| compound | functional | Ta-Br distance in the transition state (breaking bond) [Å] | magnitude of the transition state's imaginary frequency (rigid slab) [cm-1] | net Bader charge on the adsorbate in the transition state [e] | zero-point correction to the forward barrier [eV] |
|---|---|---|---|---|---|
| dissociation of adsorbed Ta(HBr)(NH)Br2 to adsorbed Ta(NH)Br2 and HBr on N-terminated ε-TaN(10-11) | rev-vdW-DF2 | 3.79 | 29 | -0.46 | 0.00 |